[PBE+D3(BJ)] hexagonal GaTe [P63/mmc]: elastic constant C33 = 36.24 GPa, elastic constant C44 = 10.74 GPa, ν (Hill average) = 0.236
[revPBE] Cs₂CuAsBr₆ [#123] (remark: doubtful): density of states within about 0.2 eV of the Fermi energy = 0.167 states/eV per atom
[revPBE] AlSi₂Se₆ [#21]: density of states within about 0.2 eV of the Fermi energy = 0.675 states/eV per atom
[PBE0@PBE] Ge₃N₄ [#220]: theoretical smallest valence-to-conduction band gap at the same k-point = 4.226 eV
[PBE+D3(BJ)] ordered Mo₀.₅W₀.₅S₂ [#187], (0001) biaxial strain, ε = -1%: perpendicular strain ε_⊥ along the (0001) normal = 0.341 %
[MACE-MPA-0 (machine-learned potential)] Li₅PO [#216] (remark: without LO-TO splitting): ω_max(Γ) = 846 1/cm
[r²SCAN] La₂Se₂HI [#25], (100) biaxial strain, ε = +1%: theoretical VBM–CBM gap = 0.48 eV
[r²SCAN] W₅Ge₃ [#193]: density of states within about 0.4 eV of the Fermi energy = 0.655 states/eV per atom